Simulation summary

Crystal & Symmetry & System & Theory & Remark & WF [eV] & observed \\
\hline
CaPd$_{2}$Ge$_{2}$ & I4/mmm & (100) surface, 4.3 Å film & DFT (LDA) & - & 4.27 & - \\
Mo4GaS8 & F-43m & (001) surface, 4.8 Å film & DFT (LDA) & - & 4.89 & - \\
ZrRuN$_{2}$ & R-3m & (11-20) surface, 8.3 Å film & DFT-PBE & - & 3.95 & - \\
Ca$_{2}$ZnSn & Amm2 & (010) surface, 8.7 Å film & DFT-PBE & - & 3.06 & - \\
Nb$_{2}$WMoS$_{8}$ & Cm & ultrathin sheet, 1 layer & vdW-DF2 & - & 6.21 & - \\
zirconium diarsenide & Pnma & (001) surface, 13.5 Å film & DFT-PBE & - & 4.17 & - \\
FeNiB2 & Pmc21 & (010) surface, 11.8 Å film & DFT-PBE & doubtful & 5.10 & - \\
Cu3Au-type Cu$_{3}$Pt & - & (111) surface, 8.5 Å film & DFT-PBE & doubtful: the k-mesh, or the interpolation on it, may be too coarse & 4.97 & - \\
MoNi & - & (101) film, about 11 Å thick ({111} on the underlying cubic axes) & DFT-PBE & - & 4.88 & - \\
NaCl-type hafnium carbide & - & (001) surface, 4.6 Å film & DFT (LDA) & - & 3.34 & HfC (Fm-3m): work function 4 eV \\
Ta$_{2}$As$_{3}$P & Cm & (010) surface, 10.0 Å film & revPBE & - & 4.44 & - \\
NiCuZn2 & Pmmm & (110) surface, 6.3 Å film & DFT-PBEsol & - & 4.86 & - \\